Computed values

## a-InGaZnO₄ at a low density of 5.24 g/cm³, O atom (bonded to 1 In and 2 Zn at 1.80 to 2.12 Å), quenched sample no. 6, free of defects
r2SCAN results
remark: such values missed their lab check; a learned potential made the glass; the sign means little, as η is near 1
quadrupole coupling C_Q of ¹⁷O: 2.60 MHz
field-gradient asymmetry η: 0.97